Simulation summary

compound, space group, case, method, mean lattice thermal conductivity at 300 K [W/(m K)], lattice thermal conductivity across the c axis at 300 K [W/(m K)], lattice thermal conductivity along the c axis at 300 K [W/(m K)], mean lattice thermal conductivity at 300 K with a single isotope of each element [W/(m K)], experiment
α-quartz SiO2, P3121, +1% biaxial strain in the (0001) plane, PET-OMat-S (machine-learned potential), 4.522, 3.832, 5.901, 4.531, "unstrained SiO2 (quartz, P3121): thermal conductivity = 7.6 W/(m K) (293 K), thermal conductivity = 10 W/(m K) (single crystal, along c, 300 K); unstrained SiO2 (α-quartz, P3121): thermal conductivity = 6.8 W/(m K) (single crystal, in the basal plane, 273 K)"